Calculated properties

Calculations on MgLiSn [F-43m] with PET-OMAD-S (machine-learned potential) yield a Hill-averaged shear modulus GH of 11.99 GPa, a VRH-averaged elastic modulus E of 32.32 GPa, a C11 of 51.53 GPa, a C12 of 27.47 GPa, a C44 of 11.96 GPa and a Poisson's ratio (Hill) of 0.348.
Calculations on Gd3Y2Zn2 [P63/mmc] with PBE+U yield a magnetic moment of 3.37 Bohr magnetons per atom.
Calculations on Cd₂SSe [R-3m] (-1.6% biaxial strain in the (0001) plane) with DFT (PBE) (remark: doubtful: the average over energy may be far from the value at the Fermi level itself, and can even change the other way) yield a density of states within about 0.2 eV of the Fermi energy of 0.118 states/eV per atom.
Calculations on V₅Ag₇O₁₂ (vanadium silver oxide) [C2] with PBE+U yield a mean atomic volume of 12.3 Å³/atom.
With MACE-MPA-0 (machine-learned potential), we obtain for Sc₃Ta₃Al₂N₂ (scandium tantalum aluminum nitride) [Amm2] a lowest zone-center optical phonon frequency (negative if imaginary) of 65.12 1/cm.
Calculations on TaNO [C2/m] (-0.8% uniaxial strain along [100]) with RPBE (remark: doubtful) yield a harmonic average of the effective mass of holes over crystal directions of 1.126 m0.
With MACE-MPA-0 (machine-learned potential), we obtain for WTa₇C₆Si₂ [Cm] a bulk modulus of 267 GPa.
Calculations on SnGeS₂ [Pmc2₁] with r2SCAN meta-GGA yield a harmonic average of the effective mass of holes over crystal directions of 0.590 m0.